With hybrid DFT (HSE06), we obtain for an N vacancy near the interface of Al2O3 on Al0.25Ga0.75N(0001) (0.9 Å into the Al0.25Ga0.75N from interface 2, the N face, (000-1), of Al0.25Ga0.75N against Al2O3, at a site bonded to 1 Al + 3 Ga) (remark: one site in one model; the defect moves or rebonds away from this site; includes a wider rearrangement of the stack; not converged with the cell's size; this method missed its lab check) an effective electron correlation energy, U_eff, of the defect in charge state +2 of -0.50 eV.